Simulation summary

When BrCsO6Pd [P312] is calculated with r²SCAN, the effective mass of electrons is 1.61 m₀.
We ran r²SCAN on GeO8Zr3 [Pmmm] and found that its effective mass of electrons is 0.39 m₀.
We ran LDA on KMg4Sb3 [P4/mmm] and found that its effective mass of electrons is 0.36 m₀.
When ClFeO6Rb [P312] is calculated with TM (remark: doubtful), the effective mass of electrons is 6.53 m₀.
When stannite Cu2S4SiZn is calculated with r²SCAN, the effective mass of electrons is 0.24 m₀.
We ran PBEsol on Al3As7Ga2In2 [R3m] (remark: doubtful: the gap is so narrow that the bands may be inverted) and found that its effective mass of electrons is 0.04 m₀.
When HgCPN [P21/m] is calculated with optPBE-vdW, the effective mass of electrons is 1.25 m₀.
When BaSe6W2 [C2/m] is calculated with PBEsol (remark: doubtful), the effective mass of electrons is 0.78 m₀.
We ran GLLB-SC on Ba3CaS4 [Cmmm] (remark: doubtful) and found that its effective mass of electrons is 0.47 m₀.
When GaNaSe2 [P-3m1] is calculated with r²SCAN, the effective mass of electrons is 0.40 m₀.
We ran PBEsol on Mg2CdZn2Se5 [I-4m2] and found that its effective mass of electrons is 0.12 m₀.
When ordered Ga0.2Al0.8Sb [I-4m2] is calculated with r²SCAN, the effective mass of electrons is 0.17 m₀.
When AuBaSbSr [F-43m] is calculated with LMBJ, the effective mass of electrons is 0.20 m₀.
When Ca2IP [R3m] is calculated with PBEsol, the effective mass of electrons is 0.59 m₀.
We ran PBEsol on CrIn2O8Sb [Cmmm] and found that its effective mass of electrons is 1.03 m₀.
When Al2GeMgN4 [I-42m] is calculated with OFR2, the effective mass of electrons is 0.29 m₀.
We ran r²SCAN on Ca3O4V [P2/c] and found that its effective mass of electrons is 1.07 m₀.
When In3Se2SF3 [R32] is calculated with PBEsol, the effective mass of electrons is 0.16 m₀.
We ran GAM on HfZrSn2S8 [I-4m2] (remark: doubtful) and found that its effective mass of electrons is 0.19 m₀.
We ran HLE16 on K2Li2O4Th [C2/m] (remark: doubtful) and found that its effective mass of electrons is 9.04 m₀.
When BO2SeY [Cmc2_1] is calculated with LMBJ, the effective mass of electrons is 3.04 m₀.
When AlAs6BGa2Y2 [C2] is calculated with r²SCAN, the effective mass of electrons is 0.25 m₀.
We ran r²SCAN on GeNaSb [R3m] (remark: doubtful: the gap is so narrow that the bands may be inverted) and found that its effective mass of electrons is 0.25 m₀.
When ordered Ge0.3Si0.7 [Imm2] is calculated with LDA (remark: doubtful: the gap is so narrow that the bands may be inverted), the effective mass of electrons is 0.27 m₀.
We ran r2SCAN+D3(BJ) on PtNiO4 [C2/m] and found that its effective mass of electrons is 1.11 m₀.
We ran r²SCAN on AgGaMg2S4 [I-42m] and found that its effective mass of electrons is 0.24 m₀.
When ordered Mg2In0.5Ga0.5NbN4 [Pm] is calculated with r²SCAN, the effective mass of electrons is 1.33 m₀.
We ran HSE06 on K2CaCd2Te4 [C2/m] and found that its effective mass of electrons is 0.23 m₀.
When CaMg2Sb2 [P-3m1] is calculated with LDA, the effective mass of electrons is 0.30 m₀.
We ran HSE06 on InScSe3Zn [Cmcm] and found that its effective mass of electrons is 0.62 m₀.
When Au2BiCs4P [Amm2] is calculated with r²SCAN, the effective mass of electrons is 0.50 m₀.
When HNa3S [Pm-3m] is calculated with WC, the effective mass of electrons is 0.37 m₀.